Calculated properties

C atom in an interstitial site of the asymmetric 22° (10 -9 -1 7)/(5 -11 6 7) GB in hcp Ru, site no. 3 of 101 in order of increasing energy from a machine-learning potential, 0.84 solutes per nm² by r2SCAN -> shortest C-Ru distance 1.95 Å, Bader charge of the C solute -0.78 e, Voronoi volume of the C solute 9.9 Å³
carbon at an asymmetric Σ75 (3 -4 0)/(2 -11 10) grain boundary with a misorientation of 52.2° in CsCl-type RuAl, lowest-energy solute arrangement identified, 3.0 per nm² by r2SCAN (remark: the solute changed the boundary's structure) -> shortest C-Ru distance 1.94 Å, mean Bader charge of the C solute atoms -1.17 e, mean Voronoi volume of the C solute atoms 8.9 Å³